Computed values

Si(111) whose top-layer Si atoms each carry one F, etch step (*Si)3SiF + HF(g) → (*Si)2SiF2 + *SiH (HF breaking the Si-Si back bond), 1.15 nm² cell
functional: HSE06-D3(BJ)//r²SCAN+rVV10
remark: not checked against measurements
adsorption energy before reaction (negative if bound): -0.08 eV
reaction energy (from the separated reactants to the product): -0.31 eV

SiO2(101) (α-cristobalite) with a surface hydroxyl density of 4.9 nm⁻² in the form of single silanols, etch step (*CH2)2(*O)SiF + H(g) → (*CH2)(*O)SiHF + *CH2• (H• breaking the Si-C back bond, from the Si side; CH2 in place of two of the site's O neighbours), 1.63 nm² cell
functional: ωB97M-V//r²SCAN+rVV10
remark: not checked against measurements
adsorption energy before reaction (negative if bound): 0.04 eV
reaction energy (from the separated reactants to the product): 0.22 eV

Si0.5Ge0.5(100)-(2×1), with one H on each dimer atom, reaction Si-H* + MoO2Cl2 → Si-MoO2Cl* + HCl (ligand exchange on a hydrogen-ended surface), 1.22 nm² cell
functional: HSE06-D3(BJ)//r²SCAN+rVV10
remark: not checked against measurements; one random arrangement of the alloy
adsorption energy before reaction (negative if bound): -0.67 eV
reaction energy (from the separated reactants to the separated products): 0.25 eV
reaction energy (from the separated reactants to the adsorbed products, before desorption): -0.07 eV
desorption energy of the gaseous product: 0.33 eV